The (001) face of TaTi2O6 (P4_2/mnm, tetragonal) (film thickness 4.5 Å) was studied in HSE06, where its theoretical band gap Eg equals 2.06 eV.

BaSr2Fe2Si4O14 (C2, monoclinic) was studied in r²SCAN, where its mean interatomic distance between iron and its 2 nearest neighbouring atoms equals 1.906 Å.

A neutral Zr-on-Cr antisite in ZrTi3CrC5 (R3m) (40-atom cell, from the pure elements) was studied in r2SCAN+rVV10, where its defect formation energy equals -2.47 eV.

A substitutional phosphorus impurity at the nitrogen site (P_N) in Hf3ZrN (Pm-3m, cubic) (1 in every 8 substituted) was studied in PBEsol, where its density of electronic states g(E) within roughly 0.4 eV on either side of the Fermi level equals 0.812 states/eV per atom.

Within LDA, a sheet of Sn3O4 (P21/c) (2 layers) is found to have an IP of 5.25 eV.

P substituting for As in BaNbNiAs2 (I-4m2) (1 in 10) was studied in HSE06, where its substitution energy E_sub equals -0.33 eV.

A substitutional platinum impurity at the copper site (Pt_Cu) in NaCuTiS3 (Pnma, orthorhombic) (1 in every 8 substituted) was studied in r²SCAN, where its length of lattice vector a equals 12.91 Å, its b-axis lattice constant equals 3.564 Å, its lattice constant c equals 9.614 Å, its average distance from the dopant site to its 8 nearest neighbors equals 2.561 Å and its change in cell volume per atom equals 0.270 %.

A neutral lanthanum monovacancy (V_La) in La2Ni3P4 (P-4m2, tetragonal) (36-atom host supercell, chemical potentials taken from the elemental phases) was studied in r2SCAN+rVV10, where its defect formation energy equals 5.27 eV.

Au substituting for Nb in C15 NbCr2 (Fd-3m) (1 in 8) was studied in optB88-vdW, where its density of electronic states g(E) within roughly 0.4 eV on either side of the Fermi level equals 1.057 states/eV per atom.

Within BLYP, Cr5Al (P4/mmm, tetragonal) (remark: doubtful) is found to have a density of electronic states g(E) within roughly 0.2 eV on either side of the Fermi level of 0.222 states/eV per atom, a spin polarization P close to the Fermi level of -55.01 % and a largest local spin magnetic moment μ_spin of 2.222 Bohr magnetons.

Within HISS, Ba3Hf3AsP5 (Cm, monoclinic) is found to have a theoretical band gap Eg of 0.00 eV.

A substitutional copper impurity at the manganese site (Cu_Mn) in MnCo3Se4 (P-43m, cubic) (1 in every 4 substituted) was studied in LDA (remark: doubtful), where its net spin magnetic moment per cell equals 0.000 Bohr magnetons and its largest local spin magnetic moment μ_spin equals 0.000 Bohr magnetons.

Within HISS, the (10-10) surface of PdNiCu2 (R-3m) (6.0 Å film) is found to have a density of electronic states g(E) within roughly 0.2 eV on either side of the Fermi level of 0.237 states/eV per atom, a spin polarization P close to the Fermi level of -12.66 % and a largest local spin magnetic moment μ_spin of 1.001 Bohr magnetons.

A neutral iron antisite on the platinum site (Fe_Pt) in Fe2Pt (Fd-3m, cubic) (supercell size: 24 atoms, chemical potential limit: Pt-rich) was studied in r²SCAN, where its defect formation energy equals 1.42 eV.

Within r²SCAN, a substitutional vanadium impurity at the zirconium site in rock salt zirconium nitride (dopant: V, 3.7%) is found to have a density of electronic states g(E) within roughly 0.4 eV on either side of the Fermi level of 0.305 states/eV per atom, a spin polarization P close to the Fermi level of 0.64 %, a net spin magnetic moment per cell of 1.609 Bohr magnetons and a largest local spin magnetic moment μ_spin of 1.999 Bohr magnetons.

Within r²SCAN, a substitutional zirconium impurity at the tantalum site (Zr_Ta) in TiTaGe (I4/mmm, tetragonal) (1 in every 10 substituted) is found to have a substitution energy E_sub of 0.26 eV.

A substitutional gallium impurity at the mercury site (Ga_Hg) (site 2 of 2) in Cd4Hg2Se5Te (P3m1, trigonal) (1 in every 6 substituted) was studied in HSE06 (remark: doubtful: it includes the strain energy of another functional's geometry), where its substitution energy E_sub equals -0.19 eV.

Ba2LaRuS2O4 (I4/mmm, tetragonal) was studied in r2SCAN+D3(BJ)-ATM (remark: not the ground state), where its largest local spin magnetic moment μ_spin equals 1.692 Bohr magnetons.

Within r2SCAN+rVV10, a substitutional arsenic impurity at the sulfur site (As_S) (site 3 of 3) in Y3MnAlS7 (P6_3, hexagonal) (1 in every 14 substituted) (remark: not the ground state) is found to have a theoretical largest eigenvalue gap in the neighborhood of the Fermi level of 0.391 eV and a theoretical HOMO-LUMO gap of 0.391 eV.

Within optPBE-vdW, the (010) face of Y6Zn5Al (Cmmm, orthorhombic) (film thickness 15.0 Å) is found to have an electron work function of 3.71 eV.

A substitutional chromium impurity at the nickel site (Cr_Ni) in a sheet of Sn2NiF6 (1 in every 4 substituted) was studied in r²SCAN, where its electron work function equals 4.25 eV.

A neutral carbon antisite on the cadmium site (C_Cd) in CdCoC2O6 (R-3, rhombohedral) (40-atom host supercell, chemical potentials taken from the elemental phases) was studied in r2SCAN+rVV10, where its defect formation energy equals 7.60 eV.

Within r²SCAN, Mg7PdC4 (Fd-3m, cubic) (well-separated dopants) is found to have a closest separation of the Pd atom pair of 4.686 Å.

The (11-20) face of InGaTe (P3m1, trigonal) (film thickness 6.2 Å) was studied in r²SCAN, where its theoretical band gap Eg equals 0.00 eV.

AuCu2InS4 (I-42m, tetragonal) was studied in HSEsol (remark: doubtful: the average over energy may be far from the value at the Fermi level itself, and can even change the other way), where its density of electronic states g(E) within roughly 0.4 eV on either side of the Fermi level equals 0.462 states/eV per atom.

Co7PdMn4Ga4 (Fd-3m, cubic) (well-separated dopants) was studied in r2SCAN-L, where its density of electronic states g(E) within roughly 0.4 eV on either side of the Fermi level equals 0.556 states/eV per atom, its spin polarization P close to the Fermi level equals 44.31 %, its net spin magnetic moment per cell equals 34.78 Bohr magnetons and its largest local spin magnetic moment μ_spin equals 3.074 Bohr magnetons.

Within r²SCAN, Nb substituting for Mo (8-fold site) in V4Mo3Co (P4/mmm) (1 in 12) is found to have a substitution energy E_sub of 0.36 eV.

The (100) surface of Sc5PSe4 (I4/m) (12.8 Å film) was studied in HSE06, where its electron work function equals 2.82 eV.

Within r²SCAN, a substitutional phosphorus impurity at the oxygen site (P_O) in Ti6O (C2/m, monoclinic) (1 in every 4 substituted) is found to have a density of electronic states g(E) within roughly 0.4 eV on either side of the Fermi level of 0.822 states/eV per atom.

Within HSE06, a neutral Te vacancy in Pd4Ag3Te (I4/mmm) (32-atom cell) is found to have a density of electronic states g(E) within roughly 0.4 eV on either side of the Fermi level of 0.274 states/eV per atom.

Within PBEsol, InGa3N2As2 (P3m1) is found to have an elastic constant C44 of 28.02 GPa, an isotropic Poisson ratio (VRH) of 0.311, a longitudinal wave velocity of the polycrystalline aggregate of 4.839 km s⁻¹, a transverse acoustic velocity vT in polycrystalline form of 2.537 km s⁻¹ and a Debye temperature ΘD from the average sound velocity of 324.8 K.

A neutral gallium monovacancy (V_Ga) (site 3 of 3) in Ga3Al2N4P (Cm, monoclinic) (30-site supercell) was studied in HSE06, where its mean outward relaxation of the nearest neighbours around the defect equals -0.242 Å and its maximum atomic displacement in the host lattice equals 1.961 Å.